Calculations on Nb_6 on bare β-Mo2N-type tetragonal W2N(001) (lowest flat-lying form) with GGA-PBEsol (remark: the surface is metastable, as it has a lower form) yield a shortest Nb-Nb internuclear distance in the cluster of 2.58 Å, a minimum distance to surface N atoms of 2.02 Å, a cluster net charge from Bader analysis of 2.13 e, a μ_spin(cluster), Hirshfeld of 0.0 μB and a cluster adhesion energy referenced to the unrelaxed gas-phase cluster in its supported shape (positive means bound) of 25.44 eV.